Simulation summary

rhombohedral Na₂CrO₄ (sodium chromate(VI)) (#148) ((0001) biaxial strain, ε∥ = +1%, ε⊥ = 0) was studied in r2SCAN meta-GGA, where its static εr equals 7.
4H-carborundum (#186) (initial structure: P63mc) was studied in DFT (PBEsol), where its static εr equals 11. When it is measured, the static permittivity is 10.2 (4H).